{"formula": "extra Mg in BPSG doped at 3 B and 2 P per 14 Si", "case": "q = +2, EF = Eg/2 above the VBM, average of the lowest-energy sites of all cells", "xc": "DD-PBE0 on r²SCAN geometries", "remark": "not checked against measurements; the glass is a bond-switching model", "incorporation energy relative to an isolated Mg atom [eV]": -4.11}
{"formula": "protolytic ligand substitution of PtF6(g) with CH3CH(CH3)OH(g) that produces Pt(CH3CH(CH3)O)F5(g) and releases HF(g)", "xc": "ωB97M-V//ωB97X-D3(BJ)", "remark": "this method missed its lab check on activation energies; DFT didn't confirm the whole path; strong spin-orbit coupling is left out", "ΔHTS (T = 298 K, triplet, step 2/2, rel. to separated reactants) [kJ/mol]": -61.6}